Relaxed structures from a DFT study of a Ga vacancy near the interface of pseudomorphic Al0.5Ga0.5N on GaN(0001)

They can include metastable forms and reference structures, such as a clean host or a free molecule. Learned potentials proposed many of the starting structures, and made any amorphous part.

A periodic cell (Al80Ga239N320, charge +3), relaxed in HSE06:
639
Lattice="12.7344 11.0283 0 -12.7344 11.0283 0 0 0 25.6158" pbc="T T T"
N 0.012 1.847 0.748
N -4.771 4.599 0.684
N -1.579 4.595 0.74
N 1.583 4.599 0.68
N 0.009 7.345 0.695
N -6.366 7.359 0.685
N -3.175 7.352 0.729
N 3.174 7.362 0.731
N 6.386 7.369 0.672
N -11.135 10.124 0.74
N -7.959 10.122 0.696
N -4.769 10.107 0.729
N -1.588 10.105 0.684
N 1.593 10.115 0.727
N 4.777 10.113 0.679
N 7.971 10.121 0.722
N 11.149 10.116 0.682
N -9.552 12.858 0.68
N -6.362 12.853 0.732
N -3.179 12.865 0.681
N 0.005 12.871 0.723
N 3.185 12.87 0.679
N 6.373 12.874 0.723
N 9.555 12.873 0.683
N -4.751 15.631 0.672
N -1.576 15.632 0.722
N 1.598 15.629 0.679
N 4.783 15.631 0.725
N -3.169 18.39 0.721
N 0.007 18.389 0.681
N 3.191 18.391 0.728
N 4.79 4.603 0.782
Ga -3.186 3.679 1.333
Ga 3.146 3.655 1.256
Ga -4.779 6.435 1.331
Ga -1.585 6.436 1.349
Ga 1.585 6.423 1.342
Ga 4.791 6.497 1.272
Ga -9.544 9.196 1.349
Ga -6.371 9.19 1.333
Ga -3.172 9.189 1.341
Ga -0.001 9.185 1.331
Ga 3.188 9.213 1.335
Ga 6.374 9.213 1.317
Ga 9.565 9.203 1.335
Ga -7.971 11.948 1.343
Ga -4.754 11.939 1.336
Ga -1.585 11.941 1.325
Ga 11.138 11.949 1.329
Ga 1.601 11.958 1.337
Ga 4.774 11.956 1.323
Ga 7.968 11.963 1.337
Ga -6.304 14.686 1.272
Ga -3.159 14.7 1.318
Ga 0.019 14.711 1.336
Ga 3.186 14.708 1.326
Ga 6.376 14.714 1.341
Ga -4.758 17.471 1.311
Ga -1.572 17.472 1.336
Ga 1.595 17.464 1.327
Ga 4.784 17.469 1.343
Ga 0.001 20.223 1.331
Ga 0.006 3.682 1.365
Ga -11.135 11.953 1.365
N -3.171 3.684 3.301
N 3.197 3.685 3.268
N -4.776 6.442 3.297
N -1.579 6.431 3.311
N 1.612 6.389 3.341
N 4.795 6.469 3.293
N -9.547 9.208 3.311
N -6.38 9.21 3.303
N -3.177 9.189 3.303
N 0.008 9.169 3.302
N 3.19 9.19 3.301
N 6.373 9.199 3.289
N 9.559 9.198 3.297
N -1.586 11.938 3.294
N 1.597 11.948 3.299
N 4.776 11.949 3.291
N -11.114 11.985 3.35
N -7.986 11.989 3.341
N -4.769 11.951 3.303
N 7.963 11.958 3.298
N 11.142 11.953 3.295
N -6.325 14.702 3.293
N -3.168 14.703 3.29
N 0.014 14.707 3.297
N 3.189 14.708 3.291
N 6.376 14.713 3.301
N -4.764 17.466 3.286
N -1.578 17.472 3.298
N 1.598 17.469 3.293
N 4.78 17.472 3.303
N 0.01 20.236 3.3
N 0.043 3.686 3.35
Ga 4.803 4.61 3.433
Ga -0.013 1.834 3.941
Ga -4.77 4.604 3.931
Ga -1.581 4.596 3.938
Ga -3.18 7.348 3.928
Ga 0.01 7.334 3.941
Ga -6.368 7.363 3.931
Ga 3.178 7.364 3.904
Ga 6.403 7.376 3.9
Ga -11.135 10.125 3.938
Ga -7.968 10.128 3.941
Ga -4.771 10.101 3.918
Ga -1.583 10.099 3.928
Ga 1.588 10.114 3.917
Ga 4.78 10.122 3.92
Ga 7.971 10.125 3.915
Ga 11.148 10.116 3.929
Ga -6.357 12.855 3.905
Ga -3.167 12.862 3.921
Ga 0.006 12.869 3.921
Ga 3.187 12.874 3.926
Ga 6.367 12.875 3.923
Ga 9.55 12.875 3.93
Ga -4.734 15.64 3.9
Ga -1.568 15.632 3.914
Ga 1.604 15.631 3.926
Ga 4.78 15.631 3.925
Ga -3.162 18.393 3.918
Ga 0.016 18.394 3.928
Ga 3.188 18.389 3.928
Ga 1.647 4.557 3.984
Ga -9.556 12.935 3.984
N -0.048 1.813 5.895
N -4.767 4.606 5.89
N -1.544 4.58 5.899
N -3.167 7.34 5.89
N 0.062 7.271 5.904
N 3.183 7.335 5.872
N -6.375 7.382 5.891
N 6.394 7.351 5.87
N -4.777 10.098 5.881
N -1.578 10.082 5.89
N 1.58 10.105 5.88
N 4.774 10.101 5.887
N 7.971 10.119 5.879
N 11.139 10.105 5.889
N -11.13 10.165 5.899
N -7.995 10.207 5.904
N -6.378 12.872 5.872
N -3.182 12.863 5.887
N -0.003 12.867 5.883
N 3.179 12.866 5.886
N 6.36 12.87 5.885
N 9.539 12.873 5.889
N -4.755 15.641 5.87
N -1.572 15.636 5.878
N 1.6 15.634 5.886
N 4.778 15.634 5.886
N -3.179 18.38 5.882
N 0.012 18.4 5.888
N 3.187 18.409 5.89
N 1.815 4.341 6.062
N -9.659 13.19 6.062
Ga -3.18 3.68 6.527
Ga -4.78 6.445 6.524
Ga -1.582 6.414 6.534
Ga -9.559 9.213 6.534
Ga -6.391 9.219 6.526
Ga -3.178 9.172 6.525
Ga 0.012 9.151 6.525
Ga 3.158 9.239 6.526
Ga 9.556 9.191 6.525
Ga 6.393 9.251 6.525
Ga -4.741 11.898 6.526
Ga -1.575 11.927 6.521
Ga 11.102 11.931 6.534
Ga 1.586 11.954 6.522
Ga 4.771 11.961 6.523
Ga 7.951 11.964 6.525
Ga -3.108 14.695 6.524
Ga 0.02 14.706 6.521
Ga 3.189 14.71 6.522
Ga 6.368 14.713 6.522
Ga -4.743 17.475 6.54
Ga -1.573 17.475 6.523
Ga 1.601 17.472 6.524
Ga 4.773 17.472 6.524
Ga 0.004 20.235 6.527
Ga -0.006 3.604 6.567
N 3.041 3.596 6.585
Ga 1.653 6.355 6.563
Ga 4.789 6.792 6.627
Ga -11.208 11.984 6.567
Ga -7.994 12.041 6.563
Ga -6.044 14.534 6.628
N 3.084 3.62 8.137
N -0.046 3.649 8.5
N -3.201 3.672 8.48
N -4.784 6.437 8.478
N -1.6 6.425 8.486
N 1.591 6.411 8.486
N 4.764 6.427 8.461
N -9.563 9.194 8.486
N -6.381 9.202 8.476
N -3.191 9.189 8.479
N -0.001 9.174 8.475
N 3.177 9.175 8.474
N 6.357 9.176 8.472
N 9.537 9.182 8.48
N -11.191 11.927 8.5
N -1.597 11.94 8.474
N 1.585 11.939 8.477
N 4.766 11.939 8.476
N 7.942 11.94 8.48
N 11.113 11.935 8.486
N -7.978 11.962 8.486
N -4.789 11.951 8.474
N -6.376 14.698 8.461
N -3.195 14.702 8.47
N -0.006 14.7 8.477
N 3.178 14.701 8.476
N 6.357 14.702 8.479
N -4.779 17.456 8.478
N -1.598 17.456 8.478
N 1.588 17.461 8.478
N 4.769 17.464 8.48
N -0.014 20.213 8.48
Ga 4.717 4.56 8.99
Ga -0.047 1.814 9.15
Ga -4.791 4.598 9.117
Ga -1.628 4.591 9.134
Ga 1.538 4.569 9.063
Ga -3.196 7.349 9.123
Ga -0.017 7.345 9.122
Ga -6.376 7.355 9.116
Ga 3.147 7.358 9.148
Ga 6.392 7.356 9.144
Ga -11.163 10.086 9.134
Ga -7.973 10.101 9.122
Ga -4.782 10.099 9.124
Ga -1.595 10.102 9.116
Ga 1.578 10.108 9.123
Ga 4.769 10.111 9.121
Ga 7.954 10.109 9.126
Ga 11.13 10.1 9.126
Ga -9.601 12.836 9.063
Ga -6.379 12.832 9.148
Ga -3.181 12.859 9.12
Ga -0.005 12.862 9.12
Ga 3.177 12.867 9.117
Ga 6.353 12.867 9.121
Ga 9.529 12.864 9.125
Ga -4.756 15.64 9.143
Ga -1.588 15.622 9.123
Ga 1.591 15.623 9.117
Ga 4.767 15.623 9.119
Ga -3.175 18.382 9.127
Ga -0.001 18.375 9.119
Ga 3.177 18.376 9.122
N 1.595 4.576 11.012
N 4.734 4.571 10.959
N -9.567 12.881 11.012
N -0.022 1.827 11.088
N -4.783 4.596 11.07
N -1.605 4.59 11.081
N -3.194 7.349 11.075
N -0.003 7.343 11.067
N 3.172 7.343 11.073
N 6.358 7.34 11.07
N -6.373 7.357 11.068
N -11.155 10.104 11.082
N -7.968 10.114 11.067
N -4.786 10.109 11.073
N -1.594 10.104 11.066
N 1.583 10.1 11.073
N 4.769 10.102 11.067
N 7.944 10.099 11.077
N 11.133 10.103 11.075
N -6.38 12.862 11.073
N -3.19 12.864 11.066
N -0.01 12.86 11.073
N 3.177 12.863 11.068
N 6.354 12.861 11.075
N 9.539 12.863 11.075
N -4.789 15.619 11.069
N -1.606 15.617 11.074
N 1.585 15.622 11.069
N 4.765 15.621 11.075
N -3.196 18.372 11.077
N -0.006 18.378 11.07
N 3.174 18.378 11.076
Ga -3.201 3.671 11.725
Ga -0.01 3.67 11.7
Ga 3.165 3.667 11.702
Ga -4.788 6.431 11.72
Ga -1.602 6.431 11.712
Ga 1.577 6.414 11.707
Ga 4.763 6.411 11.682
Ga -9.558 9.185 11.712
Ga -6.378 9.188 11.721
Ga -3.188 9.188 11.709
Ga -0.009 9.183 11.72
Ga 3.177 9.191 11.714
Ga 6.353 9.187 11.726
Ga 9.542 9.186 11.715
Ga -11.154 11.945 11.7
Ga -7.983 11.946 11.707
Ga -4.776 11.943 11.714
Ga -1.598 11.94 11.719
Ga 1.587 11.946 11.708
Ga 4.764 11.945 11.72
Ga 7.947 11.945 11.712
Ga 11.119 11.937 11.73
Ga -6.392 14.705 11.682
Ga -3.19 14.695 11.724
Ga -0.003 14.701 11.708
Ga 3.175 14.701 11.718
Ga 6.359 14.704 11.709
Ga -4.781 17.457 11.73
Ga -1.594 17.458 11.712
Ga 1.583 17.456 11.72
Ga 4.77 17.46 11.708
Ga -0.013 20.211 11.726
N 0.029 3.694 13.647
N 4.798 6.435 13.631
N -11.114 11.966 13.647
N -6.354 14.725 13.63
N -3.22 3.656 13.685
N 3.148 3.657 13.658
N -4.812 6.415 13.682
N -1.568 6.449 13.658
N 1.556 6.404 13.666
N -9.526 9.207 13.659
N -6.405 9.175 13.68
N -3.16 9.207 13.657
N -0.035 9.168 13.68
N 3.208 9.2 13.658
N 6.328 9.165 13.681
N 9.573 9.203 13.661
N -8.002 11.933 13.666
N -1.629 11.927 13.68
N 4.738 11.924 13.681
N 11.104 11.927 13.688
N -4.754 11.966 13.657
N 1.616 11.96 13.657
N 7.981 11.96 13.661
N -3.224 14.684 13.68
N 0.023 14.719 13.657
N 3.147 14.684 13.681
N 6.392 14.719 13.659
N -4.813 17.44 13.681
N 1.555 17.442 13.682
N -1.568 17.476 13.66
N 4.8 17.478 13.658
N -0.037 20.199 13.685
Ga -0.003 1.838 14.278
Al -4.784 4.594 14.269
Ga -1.595 4.594 14.28
Al 1.584 4.59 14.265
Ga 4.768 4.592 14.281
Al -0.007 7.347 14.265
Ga 3.18 7.345 14.273
Al 6.356 7.344 14.263
Al -6.375 7.351 14.268
Ga -3.189 7.352 14.283
Ga -11.146 10.11 14.28
Al -7.968 10.109 14.265
Ga -4.779 10.109 14.283
Al -1.599 10.105 14.268
Ga 1.588 10.107 14.283
Al 4.767 10.105 14.27
Ga 7.954 10.107 14.286
Al 11.134 10.105 14.273
Al -9.56 12.864 14.265
Ga -6.376 12.869 14.273
Al -3.19 12.862 14.27
Ga -0.003 12.865 14.282
Al 3.176 12.863 14.268
Ga 6.362 12.866 14.283
Al 9.541 12.863 14.272
Al -4.788 15.618 14.263
Ga -1.595 15.622 14.284
Al 1.585 15.62 14.268
Ga 4.772 15.623 14.282
Ga -3.186 18.379 14.287
Al -0.006 18.377 14.27
Ga 3.181 18.379 14.282
N 0.026 1.855 16.233
N -4.812 4.577 16.163
N -1.565 4.61 16.235
N 1.558 4.573 16.157
N 4.798 4.609 16.232
N -6.404 7.335 16.162
N -0.033 7.33 16.158
N 6.326 7.328 16.157
N -3.158 7.368 16.237
N 3.209 7.363 16.229
N -11.118 10.128 16.235
N -7.995 10.094 16.159
N -4.751 10.126 16.237
N -1.627 10.088 16.161
N 1.617 10.123 16.236
N 4.739 10.087 16.162
N 7.982 10.123 16.239
N 11.105 10.089 16.165
N -9.587 12.85 16.157
N -3.221 12.846 16.162
N 3.147 12.846 16.161
N 9.513 12.846 16.164
N -6.345 12.885 16.229
N 0.025 12.881 16.236
N 6.391 12.881 16.238
N -4.817 15.601 16.156
N -1.569 15.638 16.237
N 1.555 15.604 16.161
N 4.8 15.64 16.236
N -3.162 18.394 16.239
N -0.037 18.361 16.163
N 3.208 18.398 16.237
Ga -3.197 3.67 16.808
Al 0.002 3.678 16.803
Ga 3.17 3.669 16.812
Ga -4.789 6.428 16.808
Al -1.59 6.435 16.802
Ga 1.579 6.425 16.808
Al 4.775 6.433 16.805
Al -9.549 9.194 16.802
Ga -6.381 9.185 16.807
Al -3.182 9.192 16.804
Ga -0.013 9.182 16.807
Al 3.185 9.19 16.802
Ga 6.353 9.181 16.808
Al 9.552 9.192 16.806
Ga -7.973 11.943 16.808
Ga -1.604 11.94 16.808
Al 1.594 11.949 16.803
Ga 4.762 11.941 16.808
Al 7.959 11.949 16.805
Ga 11.129 11.941 16.807
Al -11.141 11.951 16.803
Al -4.775 11.95 16.802
Al -6.367 14.706 16.805
Ga -3.198 14.698 16.807
Al 0.002 14.706 16.803
Ga 3.171 14.698 16.807
Al 6.368 14.707 16.803
Ga -4.791 17.453 16.807
Al -1.59 17.463 16.804
Ga 1.58 17.455 16.808
Al 4.777 17.465 16.803
Ga -0.013 20.213 16.808
N 0.034 3.697 18.698
N -1.559 6.453 18.696
N 4.807 6.451 18.699
N -9.518 9.212 18.696
N -3.152 9.21 18.698
N 3.216 9.207 18.696
N 9.584 9.21 18.699
N -11.109 11.969 18.698
N -4.745 11.968 18.697
N 1.624 11.966 18.697
N 7.992 11.967 18.698
N -6.337 14.724 18.7
N 0.033 14.724 18.697
N 6.4 14.725 18.697
N -1.559 17.482 18.698
N 4.808 17.483 18.697
N -3.216 3.659 18.766
N 3.151 3.659 18.77
N -4.808 6.416 18.767
N 1.56 6.414 18.767
N -6.401 9.174 18.766
N -0.033 9.171 18.765
N 6.334 9.17 18.767
N -7.992 11.931 18.768
N -1.625 11.929 18.766
N 4.742 11.928 18.766
N 11.111 11.931 18.766
N -3.218 14.687 18.766
N 3.151 14.686 18.765
N -4.81 17.442 18.767
N 1.559 17.444 18.766
N -0.032 20.202 18.767
Ga 0.007 1.843 19.335
Al -4.782 4.593 19.334
Ga -1.585 4.601 19.335
Al 1.584 4.592 19.338
Ga 4.782 4.6 19.34
Al -6.374 7.35 19.334
Al -0.008 7.349 19.334
Al 6.359 7.349 19.336
Ga -3.177 7.357 19.335
Ga 3.19 7.357 19.337
Ga -11.135 10.115 19.335
Al -7.966 10.106 19.334
Ga -4.769 10.114 19.334
Al -1.599 10.105 19.334
Ga 1.598 10.114 19.333
Al 4.768 10.106 19.332
Ga 7.966 10.115 19.334
Al 11.137 10.108 19.334
Al -9.558 12.864 19.338
Ga -6.36 12.871 19.337
Al -3.191 12.862 19.333
Ga 0.007 12.871 19.333
Al 3.177 12.864 19.333
Ga 6.374 12.873 19.334
Al 9.544 12.865 19.334
Al -4.783 15.62 19.336
Ga -1.584 15.628 19.333
Al 1.586 15.621 19.333
Ga 4.782 15.629 19.334
Ga -3.176 18.386 19.333
Al -0.005 18.379 19.334
Ga 3.191 18.387 19.335
N -4.808 4.577 21.229
N 1.559 4.575 21.236
N -6.401 7.335 21.229
N -0.034 7.332 21.229
N 6.332 7.333 21.233
N -7.993 10.091 21.229
N -1.625 10.089 21.229
N 4.74 10.091 21.227
N 11.111 10.093 21.229
N -9.585 12.85 21.236
N -3.217 12.846 21.228
N 3.149 12.848 21.227
N 9.519 12.849 21.23
N -4.81 15.603 21.233
N 1.559 15.606 21.227
N -0.032 18.364 21.228
N 0.032 1.858 21.299
N -1.559 4.614 21.299
N 4.807 4.614 21.309
N -3.151 7.37 21.3
N 3.215 7.37 21.304
N -11.11 10.13 21.299
N -4.744 10.127 21.299
N 1.622 10.127 21.298
N 7.991 10.13 21.297
N -6.336 12.886 21.304
N 0.031 12.885 21.297
N 6.398 12.887 21.297
N -1.559 15.643 21.296
N 4.807 15.644 21.297
N -3.151 18.401 21.297
N 3.215 18.402 21.298
Ga -3.193 3.674 21.863
Al 0.003 3.679 21.865
Ga 3.175 3.672 21.866
Ga -4.785 6.429 21.863
Al -1.586 6.437 21.867
Ga 1.58 6.431 21.859
Al 4.782 6.439 21.868
Al -9.545 9.196 21.867
Ga -6.377 9.185 21.863
Al -3.177 9.193 21.864
Ga -0.009 9.185 21.862
Al 3.189 9.198 21.862
Ga 6.359 9.192 21.856
Al 9.559 9.198 21.861
Ga -7.968 11.94 21.86
Al -4.767 11.949 21.863
Ga -1.598 11.941 21.86
Ga 4.767 11.946 21.859
Ga 11.134 11.945 21.864
Al -11.14 11.951 21.865
Al 1.598 11.953 21.861
Al 7.966 11.955 21.862
Al -6.359 14.708 21.868
Ga -3.187 14.698 21.857
Al 0.009 14.709 21.861
Ga 3.176 14.702 21.86
Al 6.374 14.711 21.863
Ga -4.78 17.46 21.855
Al -1.582 17.467 21.86
Ga 1.585 17.458 21.86
Al 4.782 17.467 21.864
Ga -0.007 20.216 21.862
N -3.213 3.663 23.828
N 0.036 3.697 23.766
N 3.156 3.661 23.845
N -4.807 6.418 23.826
N 1.559 6.416 23.826
N -1.552 6.454 23.769
N 4.813 6.457 23.78
N -9.513 9.217 23.768
N -6.4 9.175 23.829
N -3.145 9.211 23.764
N -0.03 9.169 23.828
N 3.221 9.215 23.763
N 6.338 9.179 23.821
N 9.592 9.217 23.76
N -7.99 11.929 23.826
N -1.621 11.927 23.824
N 4.745 11.932 23.822
N 11.115 11.935 23.83
N -11.108 11.971 23.766
N -4.736 11.967 23.765
N 1.63 11.97 23.761
N 7.999 11.975 23.761
N -6.328 14.726 23.78
N -3.208 14.685 23.822
N 0.041 14.727 23.759
N 3.154 14.689 23.822
N 6.406 14.73 23.761
N -4.801 17.447 23.821
N 1.563 17.447 23.823
N -1.549 17.486 23.76
N 4.813 17.487 23.763
N -0.028 20.205 23.827
Ga 0.008 1.845 24.395
Al -4.776 4.597 24.395
Ga -1.585 4.599 24.391
Al 1.58 4.599 24.385
Ga 4.787 4.602 24.381
Al -6.368 7.353 24.396
Ga -3.176 7.355 24.386
Al -0.003 7.352 24.399
Ga 3.179 7.365 24.375
Al 6.379 7.364 24.377
Ga -11.135 10.117 24.391
Al -7.96 10.108 24.4
Ga -4.766 10.108 24.384
Al -1.592 10.107 24.394
Ga 1.596 10.118 24.382
Al 4.776 10.115 24.388
Ga 7.971 10.122 24.378
Al 11.146 10.113 24.393
Al -9.553 12.856 24.385
Ga -6.358 12.857 24.375
Al -3.179 12.864 24.389
Ga 0.009 12.873 24.38
Al 3.184 12.87 24.39
Ga 6.375 12.876 24.381
Al 9.551 12.871 24.394
Al -4.76 15.628 24.378
Ga -1.575 15.631 24.378
Al 1.595 15.626 24.391
Ga 4.784 15.631 24.383
Ga -3.166 18.392 24.376
Al 0.005 18.384 24.392
Ga 3.193 18.387 24.385
